Simulation summary

At the r2SCAN+rVV10 level, non-crystalline 27.4Al₂O₃-48.4ZrO₂-24.2HfO₂ (mol%) (remark: a learned potential made the glass) shows a gravimetric density of 5.647 g/cm^3, an E of 156 GPa, an avg. CN of cations of 5.82, an avg. bond length of 2.021 Å and a formation energy E_f of -3.50 eV/atom.

At the r2SCAN+rVV10 level, non-crystalline 11SiO₂-89TeO₂ (mol%) (remark: a learned potential made the glass) shows a gravimetric density of 5.257 g/cm^3, an E of 44.2 GPa, an avg. CN of cations of 4.09, an avg. bond length of 1.938 Å and a formation energy E_f of -1.28 eV/atom.